Within r2SCAN, Ca incorporated on the Y sublattice in cubic Y₂O₃ (at the Y site with 6 O neighbors (average distance 2.28 Å), spin moment 1 μB in the 0 charge state and 0 μB in the -1 charge state) (remark: the same atoms are lower as another defect; depends on the cell's size; this method missed its lab check) is found to have an acceptor level (0/−1) above Ev of 0.14 eV and an acceptor level (0/−1) below Ec of 4.53 eV.

A C atom (bonded to 3 H and N; one of 8 alike) of intact adsorbed Hf(NMe2)4 on uncovered (111) face of platinum (areal coverage of 0.94 per square nanometer) was studied in r2SCAN+rVV10, where its shortest C-H bond distance equals 1.09 angstrom, its longest C–H bond length equals 1.10 angstrom, its d_C-N equals 1.47 angstrom and its vertical distance above the highest heavy atom of the adsorbate-free surface equals 2.8 angstrom.

Be incorporated on the Zr sublattice in ZrO₂ in P4₂/nmc, No. 137 was studied in r2SCAN with HSE06 band edges (remark: the host's gap may be too narrow; the carriers probably lie mostly on the host's atoms), where its triple donor level (+3/+2) above Ev equals 1.33 eV, its triple donor level (+3/+2) below Ec equals 4.38 eV, its transition level (+2/−2) above Ev equals 1.63 eV and its transition level (+2/−2) below Ec equals 4.08 eV.

Within optB88-vdW//rev-vdW-DF2, H₂O adsorbed on the Si/Ti termination of Ti₅Si₃(0001) (remark: the same calculation in rev-vdW-DF2 missed its lab check; the program warned about an electronic state) is found to have an adsorption energy (negative values indicate binding) of -0.90 eV.